- the reaction SiCl4* → SiCl3* + Cl* on Si-terminated Mo3Si(110) precovered with 8.9 O per nm², 1.35 nm² cell: rev-vdW-DF2 (remark: this method missed its lab check on clean surfaces' barriers; the layer has a lower arrangement that the search missed; the layer rearranges into a higher form than its reference, and a lower one may exist; the clean surface's value is doubtful) coverage-induced shift of the transition-state energy from its clean-surface value, both relative to the gas phase 0.96 eV
- vacancy-compensated Lu-doped Pca2₁ ZrO2, Lu on 6.25% of cation sites and vacancies on 1.56% of O sites, ε = -2% (biaxial), (111) film, Zr30Lu2O63 SQS supercell, uniform P reversal, oxygen moving across the cation planes via a Pbcm structure: PBEsol (remark: the same calculation in r2SCAN+rVV10 missed its lab check; real films switch at far lower fields) forward-switching intrinsic E_c, from the steepest gradient of the energy–polarization path 15.1 MV/cm, backward-switching intrinsic E_c, from the steepest gradient of the energy–polarization path 13.8 MV/cm
- diamond (carbon), Co_C center, charge -2, spin 3/2, about Td symmetry, nucleus: Co with 4 C at 1.78 Å, part of the defect and with the most spin: PBEsol on HSE06 geometries (remark: transition-metal guests' couplings missed their lab check; the orbital term is left out, and may be large) one-third of the trace of the ⁵⁹Co hyperfine tensor -29.1 MHz, axial part (A_∥ − A_iso)/2 of the ⁵⁹Co hyperfine coupling 0.00 MHz
- amorphous AlF3, ligand transfer F* + AlH(CH3)2 → H* + AlF(CH3)2, which hands H to a top Al atom (originally bonded to 5 F), 1.39 nm² cell: r²SCAN+rVV10 (remark: one site of one small amorphous model) Bader charge of the reacting F at the TS -0.93 e, Bader charge of the reacting H at the TS -0.75 e
- fluorinated α-Al2O3(0001), with 10.2 F per nm², ligand transfer F* + Al(CH3)3 → CH3* + AlF(CH3)2, which hands CH3 to a top Al atom (originally bonded to 2 O and 2 F; already with 1 CH3 in place of as many F), 1.37 nm² cell: RPBE//r²SCAN+rVV10 (remark: not checked against measurements; the ligand ends on another atom; the starting surface has a lower form) energy change of reaction, separated reactants to products after desorption -0.34 eV
- single Zr adatom at an A step (with a square microfacet) of Pt(111): transition-state theory on RPBE with PBEsol's prefactor (remark: the same calculation in r2SCAN+rVV10 missed its lab check on barriers; the adatom is metastable, as it's lower once it enters or rearranges the surface; the prefactor is assumed, and may be tenfold off; only a scale, as the barrier is under 3 kT) rate constant k(25 °C) per path for descent of the step by the exchange mechanism 1e+12 s⁻¹, rate constant k(100 °C) per path for descent of the step by the exchange mechanism 1.2e+12 s⁻¹, rate constant k(250 °C) per path for descent of the step by the exchange mechanism 1.6e+12 s⁻¹, rate constant k(400 °C) per path for descent of the step by the exchange mechanism 1.8e+12 s⁻¹
- *POF3 → *PF3 + *O over Rh(100): harmonic transition-state theory on optB88-vdW//rev-vdW-DF2 (remark: the same calculation in rev-vdW-DF2 missed its lab check on barriers) decadic logarithm of the forward rate coefficient in s⁻¹ at 200 °C 11.5, decadic logarithm of the forward rate coefficient in s⁻¹ at 300 °C 11.8, decadic logarithm of the forward rate coefficient in s⁻¹ at 400 °C 11.9, log10 of the reverse reaction rate per site in s⁻¹ at unit coverages and 300 °C 6.7, log10 of the reactive sticking probability at 300 °C 0.0
- gallium zinc oxide (amorphous, 1 Ga per 5 Zn), O atom (bonded to 1 Ga and 3 Zn; 3.15 Å from the defect) at an O vacancy with one H 2.5 Å away (charge -1; as H on metal; the missing O was bonded to 1 Ga and 3 Zn; the metals nearest to the vacant site are Ga at 1.6 Å, Zn at 1.6 Å, Zn at 1.7 Å, Zn at 2.5 Å and Ga at 3.2 Å): LAK on r²SCAN geometries (remark: such values missed their lab check; a learned potential made the glass; metals trap two of the electrons, and in HSE06 such forms are almost never as stable as charge +1) oxygen-17 quadrupolar coupling C_Q 3.49 MHz
- monoclinic InGaZnO4 (IGZO) (space group P2/m, monoclinic), V_Ga–Hf_In complex, cation-ordered structure, In site coordinated by 6 O, average distance 2.19 Å, total magnetic moment 1 μB for q = +1 and 2 μB for q = 0, metastable configuration for q = +1: DD-r²SCAN (remark: may be a broken-symmetry spin state; one charge is never the lowest (negative U); the carrier's state changes on the way, so the curve is extrapolated; the carrier changes its orbital on the way; such barriers missed their lab check, and real ones can be far lower) activation barrier for capture of an electron at charge +1, Marcus model 0.83 eV
- amorphous InGaZnO_x (In/Ga/Zn molar ratio 1/1/4), Zn atom (with a share of the trapped electrons; neighbours O at 1.98, 1.98 and 2.16 Å; nearest metal Zn at 2.51 Å; 1.51 Å from the defect) at an O vacancy (charge 0; the missing O was bonded to 1 In and 3 Zn; nearest metals Zn at 1.5 Å, Zn at 1.6 Å, Zn at 1.6 Å, In at 2.4 Å and Zn at 3.6 Å): HSE06 ΔSCF on r²SCAN geometries (remark: not checked against measurements; a learned potential made the glass) ΔBE(Zn 2p) relative to the Zn mean in the defect-free film 0.43 eV
- Mo(110)-(2×1)-O (θ = 1/2, 3-fold hollow sites), C atom (bonded to H, C and N; one of 2 alike) of intact adsorbed imidazole, 0.89 nm⁻² coverage: PBEsol ΔSCF on r²SCAN+rVV10 geometries (remark: not checked against measurements; at best metastable, as a reacted form is lower) core-level C 1s binding-energy shift (relative to C bonded to H, C and N in gaseous imidazole, a mean over 2 such atoms, after adding the adsorbate-free surface's work function) -0.42 eV
- reaction Ru(Me-amd)2(CO)2* + H* → Ru(Me-amd)(CO)2* + HMe-amd* on Ru(0001) precovered with 5.0 H per nm², 1.59 nm² cell, HMe-amd: N,N'-dimethylacetamidine, Me-amd: N,N'-dimethylacetamidinate: harmonic transition-state theory on r²SCAN+rVV10//rev-vdW-DF2 (remark: the same calculation in rev-vdW-DF2 missed its lab check on clean surfaces' barriers; the barrier may be far too high, as the path may not begin at the reactant's lowest pose; the saddle has no imaginary mode on a rigid slab; the search may have missed a lower arrangement of the layer; the barrier may be too low, as DFT didn't follow the whole path; DFT didn't follow the whole path; may be too fast, as any rise to the separated fragments isn't counted) base-10 logarithm of the per-site forward rate constant in s⁻¹ at 200 °C and unit coverages -5.1, base-10 logarithm of the per-site forward rate constant in s⁻¹ at 300 °C and unit coverages -1.6, base-10 logarithm of the per-site forward rate constant in s⁻¹ at 400 °C and unit coverages 0.8
- gallium zinc oxide (amorphous, 5 Ga per 1 Zn), Ga atom (bonded to 4 O; to 5 O without the defect; 2.42 Å from the defect) at an O vacancy (charge +2; the missing O was bonded to 3 Ga; nearest metals Ga at 1.8 Å, Ga at 2.4 Å, Ga at 2.6 Å, Ga at 2.9 Å and Ga at 3.3 Å): r2SCAN (remark: not checked against measurements; a learned potential made the glass; includes a lasting rearrangement of the glass; without the cell's charged background, about 0.2 eV higher per unit of positive charge; with the core hole its sign may differ) initial-state chemical shift of the Ga 1s binding energy from its mean in the defect-free film 0.30 eV, initial-state Ga 1s core-level binding energy shift relative to the same atom in the defect-free structure 0.06 eV
- tetragonal HfSiO4 (hafnium silicate) (space group I4_1/amd, tetragonal), Si_Hf–P_Si complex, charge +1, atom: P with 4 O at 1.51 to 1.56 Å, part of the defect: PBEsol ΔSCF on r²SCAN geometries (remark: such values missed their lab check, which had only other elements) P 2p core-level binding energy shift relative to substitutional P on the Si site in charge state +1 -0.57 eV
- amorphous InGaZnO_x (In/Ga/Zn molar ratio 2/1/3), O atom (neighbours In at 2.07 Å (which has 5 O), In at 2.16 Å (5 O), In at 2.21 Å (6 O), Zn at 2.37 Å (6 O)), non-defective cell, melt-quench realization 2, spectrum broadened by 1 eV, photon energies calibrated using the experimental ZnO peak: r²SCAN with a full core hole (remark: such values missed their lab check; a learned potential made the glass) E_onset (O K-edge, σ = 0.25 Mb) 531.19 eV, center of mass of the O K-edge XAS spectrum between 528 and 548 eV 538.04 eV, 1st peak energy in O K-XANES (of 4 peaks) 533.9 eV, O K-edge absorption peak energy (2nd of 4 peaks) 536.9 eV, E_peak (O K-edge absorption, peak 3 of 4) 539.5 eV, O K-edge XAS peak position (4th of 4 peaks) 544.8 eV
- zinc-blende ZnS (space group F-43m), Ni on Zn's site: HSE06 (remark: this method missed its lab check on levels) full width at half maximum of the emission band at 300 K for hole capture at charge -1 0.29 eV
- aqueous cleavage of the Si-H bond of SiH(CH3)2-H (a cluster model of hydrogen-rich SiC or SiCO) by F⁻, explicit solvation by 3 further H2O, 1 mol dm⁻³ etchant, by an associative mechanism: ωB97M-V/C-PCM//B3LYP-D4 (remark: this method missed its lab check; a structure keeps a stray imaginary mode) G(first intermediate, adduct) − G(separated reactants) at 25 °C 80.4 kJ mol⁻¹
- (101) surface of α-cristobalite SiO2 with 4.9 Q³ silanols/nm², band of the O-H stretch of weakly hydrogen-bonded OH bonded to Si (3 modes per cell) at the reacting site before the step Mg-O-H* + HfCl4 → Mg-O-HfCl3* + HCl (earlier: MgCp2 binds at O-H and loses Cp as CpH, then H2O replaces the grafted group's Cp with OH, releasing CpH), cell area 1.6 nm²: PBEsol (remark: not checked against measurements; other bonds also changed, which the equation doesn't show; rough, from few k-points) IR band intensity per simulation cell (sum over both field directions parallel to the surface) 1900 km/mol
- wurtzite aluminum nitride (space group P6_3mc, hexagonal), Zn_Al–Y_Al complex, charge 0, spin 1/2, about Cs symmetry, nucleus: Al with 4 N at 1.85 to 1.91 Å, 3.38 Å from the atom with the most spin, mean of 2 alike: PBEsol on HSE06 geometries (remark: the sign means little, as η is near 1) quadrupole coupling constant C_Q(²⁷Al) 3.07 MHz
- (111)-oriented germanium in which every top surface atom carries one H atom, etch step (*Ge)GeCl3 → *GeCl + GeCl2(g) (GeCl2 leaving), 1.25 nm² surface cell: rev-vdW-DF2//r²SCAN+rVV10 (remark: not checked against measurements) E(adsorbed products) − E(reactants), before desorption 0.33 eV
- SiO2-on-Si(001) system compressed by 1.5% along both in-plane axes, interstitial O (charge 0; 8.1 Å into the Si from the interface; nearest its centre are O at 0.0 Å, Si at 1.6 Å and Si at 1.6 Å) in a stack: PBEsol on HSE06 geometries (remark: atoms' shifts narrowly missed their lab check; one small model of the interface) defect-induced initial-state Si 2p binding-energy shift averaged over 2 atoms 3.6 Å from the defect center 0.05 eV, defect-induced initial-state Si 2p binding-energy shift averaged over 2 atoms 3.7 Å from the defect center 0.06 eV, initial-state Si 2p binding energy shift due to the defect, for a single atom 3.8 Å from the defect centre 0.06 eV, initial-state Si 2p binding energy shift due to the defect, for a single atom 3.9 Å from the defect centre 0.05 eV, defect-induced initial-state Si 2p binding-energy shift averaged over 2 atoms 4.1 Å from the defect center 0.05 eV
- gaseous BMe2(NHMe2), name: (dimethylamine)dimethylboron: ωB97M-V//ωB97X-D3(BJ) (remark: not checked against measurements) AIE 4.12 eV
- free-standing HfO2 slab (parent phase: polar orthorhombic Pca21, orientation: (111), cation layers: 2), bulk P along [001], 4 surface oxygen per face per 45 Å² cell replaced, each by 2 fluorine atoms: PBEsol on r²SCAN+rVV10 geometries (remark: not checked against measurements; includes the effect of the field from its faces' net charge; it may have no barrier to the lower form; only metastable) surface excess energy per unit area, averaged over the top and bottom surfaces and referenced to the crystal and free HF and H2O at 0 K -0.616 J/m2, energy above the monoclinic bulk (space group P21/c), with HF and H2O referenced to the free molecules at 0 K -372.0 meV per cation, reaction energy ΔE_r of the pristine film with HF, releasing H2O, per O replaced by 2 F (negative if favourable) -1.332 eV
- supported Nb_6 on the bare CoSi2(111) surface terminated by the Si-Co-Si trilayer, without surface reaction: r²SCAN+rVV10 (remark: this method missed its lab check; a larger cell may hold a lower, longer shape; the flat form isn't level) E(heaped or upright) − E(flat-lying) -0.01 eV
- 3-layer stack of α-In2Se3-type In2S3 (fourfold side down) in AbBcA BcCaB CaAbC stacking, atomic planes listed from the bottom, A/B/C for anions and a/b/c for cations: r²SCAN+rVV10 (remark: rough, as the gap is nearly or fully closed) separation of the closest atomic planes of layers 1 and 2 (numbered bottom to top) 2.976 Å, separation of the closest atomic planes of layers 2 and 3 (numbered bottom to top) 2.974 Å
- monoclinic zirconia (space group P2_1/c, monoclinic), Y_Zr–Ta_Zr complex, lowest-energy configuration for each charge state: DD-r²SCAN (remark: the supercell may bias an open shell's anisotropy; not checked against measurements) strain derivative of the defect formation energy, dE_f/dε, for biaxial tension in the (001) plane, q = -1, E_F at the VBM -97 meV/%, strain sensitivity of the charged-state formation energy at the VBM, q = -1, uniaxial tensile stress along [100], signed per unit tensile strain -68 meV/%
- amorphous InGaZnO_x (In/Ga/Zn molar ratio 10/1/1), O atom (bonded to 3 In; 3.60 Å from the defect) at an O vacancy holding one H (charge +1; as H on metal; the missing O was bonded to 1 In, 1 Ga and 1 Zn; nearest metals Ga at 1.8 Å, Zn at 2.0 Å, In at 2.2 Å, In at 3.3 Å and In at 3.7 Å): LAK on r²SCAN geometries (remark: such values missed their lab check; a learned potential made the glass; the structure isn't a minimum in HSE06; the sign means little, as η is near 1) oxygen-17 quadrupolar coupling C_Q 4.00 MHz
- InF3(s) (space group R-3c), etch reaction InF3(s) + 2 Htfac(g) → InF(tfac)2(g) + 2 HF(g) (tfac = trifluoroacetylacetonate): RPBE//r²SCAN+rVV10 (remark: only r2SCAN+rVV10 has a lab check's verdict) net reaction energy per atom removed 1.31 eV
- α-In2Se3-type monolayer of AlInS3 (S-Al-S-In-S from the bottom), the polar form is the one with its fourfold metal below, in a form with sixfold metals and the middle anion off-centre, on its own relaxed lattice: PBEsol (remark: not checked against measurements) relative energy with respect to the polar structure 21.64 meV per 5-atom cell
- a Mo vacancy near the interface of amorphous SiO2 on monolayer MoS2, 3.1 Å into the monolayer MoS2 from interface 1, at a site bonded to 6 S: HSE06+D3(BJ) (remark: one site in one model; includes a wider rearrangement of the stack; the carrier is trapped on other atoms nearby; a broken-symmetry spin state; this method missed its lab check) vertical trap level above E_V of monolayer MoS2 for charge 0 to -1 1.25 eV, reorganization energy in the final charge state, q = 0 → -1 0.19 eV, vertical trap level above E_V of monolayer MoS2 for charge -1 to 0 0.82 eV, reorganization energy in the final charge state, q = -1 → 0 0.23 eV, 1D configuration coordinate offset ΔQ, charge states 0/-1 2.9 amu^½ Å
- amorphous SiOCN with 11% H (modelled as Si40O40N18C10H14), reaction Si-O + CH3OH → Si-OCH3 + H-O of one molecule with one Si-O bond, at one 1.63 Å bond picked for a low transition state, with the attacked Si bonded to 4 O, and the leaving O to 2 Si at an angle of 144° to the bond: r²SCAN+rVV10 (remark: not checked against measurements; the glass is a bond-switching model) energy of the molecular precursor state relative to the gas-phase molecule plus the empty glass -0.81 eV
- cleavage of the W–O bond by aqueous OH⁻ in the WO2(OH)-OWO2OH cluster model of WO3, +1 explicit H2O, [etchant] = 1 M, hydrolytic route: B3LYP-D4/C-PCM (remark: this method missed its lab check; the metal has fewer neighbors than in many solids, so may react far more easily than its film; the metal may hold too few waters; with so few waters the barrier may be far off; ωB97M-V's barriers on metals are below measured ones; forms with a further bridge, which can be much lower, were left out) Gibbs free energy increase at 25 °C between the two points that define the ωB97M-V barrier 19.9 kJ mol⁻¹